Computed values

crystal  symmetry  case  method  mean hole mass in HSE06 [mₑ]  experimental value
magnesium orthotellurate  No. 148  carriers: holes  HSE06 with spin-orbit coupling where it matters, averaged at 300 K, over all directions  5.75  -
CaCd3O4  No. 65  -  HSE06 with spin-orbit coupling where it matters, averaged at 300 K, over all directions  0.84  -
BeSnAsP  No. 9  -  HSE06 with spin-orbit coupling where it matters, averaged at 300 K, over all directions  0.296  -
zinc-blende ZnS  No. 216  -  HSE06 with spin-orbit coupling where it matters, averaged at 300 K, over all directions  0.87  hole mass = 0.59 m_e (zincblende, 300 K)
PtSnSe  No. 198  carriers: holes  HSE06 with spin-orbit coupling where it matters, averaged at 300 K, over all directions  0.30  -
lanthanum tungsten nitride  No. 161  carriers: holes  HSE06 with spin-orbit coupling where it matters, averaged at 300 K, over all directions  1.33  -
Ag2In2TeS3  No. 5  -  HSE06 with spin-orbit coupling where it matters, averaged at 300 K, over all directions  0.76  -
Tl2SnAs2S6  P-3  -  HSE06 with spin-orbit coupling where it matters, averaged at 300 K  0.94  -
tin(IV) sulfide  No. 227  -  HSE06 with spin-orbit coupling where it matters, averaged at 300 K  0.82  -
Ga3BN4  Cm  -  HSE06 with spin-orbit coupling where it matters, averaged at 300 K, over all directions  0.76  -
Ga5As3S3  No. 25  -  HSE06 with spin-orbit coupling where it matters, averaged at 300 K, over all directions  0.29  -
Ca6TiO8  No. 225  -  HSE06 with spin-orbit coupling where it matters, averaged at 300 K, over all directions  3.31  -
CoSb2-type rhodium diphosphide  -  -  HSE06 with spin-orbit coupling where it matters, averaged at 300 K  0.36  -
AgIn2PSe2  No. 119  carriers: holes  HSE06 with spin-orbit coupling where it matters, averaged at 300 K, over all directions  0.60  -
AgAl3As2Te2  No. 115  -  HSE06 with spin-orbit coupling where it matters, averaged at 300 K, over all directions  0.67  -
Tl2SnAs2Se6  No. 147  -  HSE06 with spin-orbit coupling where it matters, averaged at 300 K  0.75  -
Ca3Ga3TaSi2O14  P321  carriers: holes  HSE06 with spin-orbit coupling where it matters, averaged at 300 K, over all directions  7.83  -
MgCd2O3  P-3m1  carriers: holes  HSE06 with spin-orbit coupling where it matters, averaged at 300 K, over all directions  1.13  -
AgMgInTe3  Cm  -  HSE06 with spin-orbit coupling where it matters, averaged at 300 K, over all directions  0.42  -
CuHg2InSe4  No. 121  carriers: holes  HSE06 with spin-orbit coupling where it matters, averaged at 300 K, over all directions  0.70  -
GaSiTe  R-3m  -  HSE06 with spin-orbit coupling where it matters, averaged at 300 K, over all directions  0.27  -
α-SnS  Pnma  -  HSE06 with spin-orbit coupling where it matters, averaged at 300 K  0.48  hole mass = 0.95 m_e (orthorhombic, density-of-states)
AgZn2O(BO3)  P21/c  carriers: holes  HSE06 with spin-orbit coupling where it matters, averaged at 300 K, over all directions  2.79  -
RhSbS  No. 198  -  HSE06 with spin-orbit coupling where it matters, averaged at 300 K, over all directions  0.403  -
germanium(IV) sulfide  No. 122  -  HSE06 with spin-orbit coupling where it matters, averaged at 300 K, over all directions  0.99  -
In4SeS5  Pmmn  -  HSE06 with spin-orbit coupling where it matters, averaged at 300 K, over all directions  0.89  -
Ta2SbS10  P21212  -  HSE06 with spin-orbit coupling where it matters, averaged at 300 K  4.52  -
lithium metagermanate  No. 36  -  HSE06 with spin-orbit coupling where it matters, averaged at 300 K, over all directions  3.64  -
gallium(III) nitride  -  -  HSE06 with spin-orbit coupling where it matters, averaged at 300 K, over all directions  1.45  hole mass = 0.8 m_e (hexagonal, 300 K)
β-magnesium diphosphate  -  -  HSE06 with spin-orbit coupling where it matters, averaged at 300 K, over all directions  2.50  -
GaGeSe  No. 166  -  HSE06 with spin-orbit coupling where it matters, averaged at 300 K, over all directions  0.32  -
InGaN2  I-42d  -  HSE06 with spin-orbit coupling where it matters, averaged at 300 K, over all directions  0.94  -